Calculations on orthorhombic V2ReMoS8 (Pmm2) with hybrid DFT (HSE06) yield an electronic density of states near the Fermi level (within about 0.4 eV) of 0.204 states/eV per atom.

With hybrid DFT (HSE06), we obtain for PtCu2Al2 (P3m1) an electronic density of states near the Fermi level (within about 0.4 eV) of 0.280 states/eV per atom.

Calculations on a substitutional Hf impurity at the Ti site (next to 8 Ti, 2 W and 4 Zn) in tetragonal Ti5WZn2 (I4/mmm) (on 1 of 20 sublattice sites) with DFT (r2SCAN) yield an electronic density of states near the Fermi level (within about 0.4 eV) of 1.194 states/eV per atom.

Calculations on ZrPd3Ge2 (Pmc21) with optB88-vdW yield an electronic density of states near the Fermi level (within about 0.4 eV) of 0.570 states/eV per atom.

With MVS, we obtain for a neutral Sc vacancy (site 3 of 3) in Sc5CuZn4 (P4/mmm) (40-atom cell) an electronic density of states near the Fermi level (within about 0.4 eV) of 0.675 states/eV per atom.

With DFT (r2SCAN), we obtain for neutral antisite Sn on the As sublattice in hexagonal Ta4SnC2As (P-6m2) (32 atoms per supercell) an electronic density of states near the Fermi level (within about 0.4 eV) of 0.375 states/eV per atom.

Calculations on tetragonal Sr2CaPt4Ga3 (P-4m2) with DFT (PBEsol) yield an electronic density of states near the Fermi level (within about 0.4 eV) of 0.472 states/eV per atom.

Calculations on a neutral H interstitial defect in rhombohedral Ti3Hf2C2N3 (R-3m) (40 atoms per supercell) with HSE12s yield an electronic density of states near the Fermi level (within about 0.4 eV) of 0.252 states/eV per atom.

With DFT (r2SCAN), we obtain for a neutral C interstitial defect in tetragonal Y2ScZn (P4mm) (32 atoms per supercell) an electronic density of states near the Fermi level (within about 0.4 eV) of 1.107 states/eV per atom.

Calculations on a nanosheet of UNI with DFT (r2SCAN) (remark: doubtful) yield an electronic density of states near the Fermi level (within about 0.4 eV) of 0.677 states/eV per atom and a spin polarisation in the vicinity of the Fermi level of 99.88 %.

Calculations on a neutral As vacancy (site 2 of 2) in Y6As3TeS2 (C2/m) (36-atom cell) with SOGGA yield an electronic density of states near the Fermi level (within about 0.4 eV) of 0.379 states/eV per atom.

Calculations on a substitutional Li impurity at the Ni site in CuAl2-type Ta2Ni (on 1 of 8 sublattice sites) with DFT (LDA) yield an electronic density of states near the Fermi level (within about 0.4 eV) of 0.990 states/eV per atom.

With MS-B86bl, we obtain for perovskite SrIrO3 an electronic density of states near the Fermi level (within about 0.4 eV) of 0.617 states/eV per atom.

With HSE12s, we obtain for Ge substituting for Pt (site 1 of 2) in Pt3Al (I4/mcm) (4.17% Ge) (remark: doubtful: the cell's symmetry or starting geometry may have kept it from a lower structure) an electronic density of states near the Fermi level (within about 0.4 eV) of 0.375 states/eV per atom.

With HSE12s, we obtain for a substitutional Sn impurity at the Nb site in rhombohedral CrTa2NbC4 (R3m) (on 1 of 4 sublattice sites) an electronic density of states near the Fermi level (within about 0.4 eV) of 0.205 states/eV per atom, a spin polarisation in the vicinity of the Fermi level of -4.57 %, a total spin magnetic moment of the cell of 10.74 μB and a maximum local spin moment of 2.690 μB.

With rev-vdW-DF2, we obtain for tetragonal La2RhIn8 (P4/mmm) (remark: doubtful: the average over energy may be far from the value at the Fermi level itself, and can even change the other way) an electronic density of states near the Fermi level (within about 0.4 eV) of 0.412 states/eV per atom.